tetragonal SnCoCa (space group P4/nmm)
functional: PBEsol
volume: 21.5 Å³ per atom

AgTi7 (space group Fm-3m)
functional: r2SCAN
remark: doubtful: the average over energy may be far from the value at the Fermi level itself, and can even change the other way
density of electronic states g(E) within roughly 0.2 eV on either side of the Fermi level: 1.788 states/eV per atom

monoclinic Mo4ZrHfO16 (space group C2/m), +1% strain applied along the [100] axis
functional: PBEsol
unit-cell parameter a: 14.84 Å
b-axis length: 5.956 Å
cell parameter along the c axis: 9.796 Å
D_calc: 4.167 g/cm3
mean nearest-neighbor separation: 1.793 Å
d_min(Zr–first shell): 2.068 Å

orthorhombic Tl2Sr2Se5 (space group Ima2)
functional: PET-OMAD-S (machine-learned potential)
formation energy from the elements: -0.91 eV atom⁻¹

AsTe (space group Fm-3m), +1% uniaxial strain along [001]
functional: HISS+SOC
computed E_gap: 0.00 eV

NbNi2Fe (space group P4/mmm)
functional: rVV10
formation energy from the elements: -0.03 eV atom⁻¹

monoclinic SnInCd2 (space group P2_1/m)
functional: LDA
density of electronic states g(E) within roughly 0.4 eV on either side of the Fermi level: 0.410 states/eV per atom

Ti8Co (space group I4/mmm), at 12 GPa
functional: LDA
density of electronic states g(E) within roughly 0.2 eV on either side of the Fermi level: 1.565 states/eV per atom

tetragonal NiK2H4 (space group I4/mmm)
functional: PBEsol+DMFT
long-time d-shell moment in the paramagnet (maximum over sites): 0.000 μ_B
largest instantaneous d-shell magnetic moment: 0.861 μ_B

Ca2MgCo2 (space group Immm)
functional: PET-OMat-S (machine-learned potential)
lowest Γ-point phonon frequency excluding acoustic modes (imaginary reported as negative): 111.0 1/cm

SnC6Si (space group Amm2), +1% uniaxial strain along [010]
functional: rev-vdW-DF2
remark: doubtful: the k-mesh, or the interpolation on it, may be too coarse
reflectance (589 nm): 19.00 %
n(589 nm): 2.150
extinction coefficient κ (λ = 589 nm): 0.833

trigonal AuNi2 (space group P-3m1), lattice parameters set to Rh2Au values
functional: LDA
remark: doubtful
total magnetic moment per atom: 0.43 μB/atom